Calculated properties

HSE06 gives yttrium monocarbide (P-6m2) a heat of formation of 0.44 eV per atom.
optB86b-vdW gives TaVPt2Se8 (P-1) (remark: doubtful: it includes the strain energy of another functional's geometry) a heat of formation of -0.46 eV per atom.
PET-OMat-S (machine-learned potential) predicts that Co2Pt5Ru3Si5 (R3m) has a heat of formation of -0.01 eV per atom.
HSE06 gives In2Sn5 (R-3m) (remark: doubtful: it includes the strain energy of another functional's geometry) a heat of formation of 0.16 eV per atom.
HSE06 predicts that Zn3Al2S5Se (R3) has a heat of formation of -1.03 eV per atom.
r2SCAN predicts that Zn2GeTiP4 (I-4) has a heat of formation of -0.36 eV per atom.
PBEsol gives Ti3MoB4 (R-3m) a heat of formation of -0.43 eV per atom.
r2SCAN predicts that Ir3Se2Te4 (C2/m) has a heat of formation of -0.37 eV per atom.
LDA predicts that KScTe2 (R-3m) has a heat of formation of -1.34 eV per atom.
HSE06 predicts that SrWNiAs2 (I-4m2) (remark: doubtful: it includes the strain energy of another functional's geometry) has a heat of formation of -0.46 eV per atom.
LDA predicts that Sr3RuFe2O9 (P-3m1) (remark: doubtful: it includes the strain energy of another functional's geometry) has a heat of formation of -2.32 eV per atom.
HSE06 gives CaTiN2O8 (P-3) (remark: doubtful: it includes the strain energy of another functional's geometry) a heat of formation of -1.19 eV per atom.
PBEsol gives CsKTeF6 (P312) a heat of formation of -2.50 eV per atom.
r2SCAN gives Sr3SiH2 (Cmcm) a heat of formation of -0.51 eV per atom.
BEEF-vdW predicts that IrSnSe4 (P2/m) has a heat of formation of -0.31 eV per atom.
OFR2 predicts that Mo2Se (P-3m1) (remark: doubtful: it includes the strain energy of another functional's geometry) has a heat of formation of 0.20 eV per atom.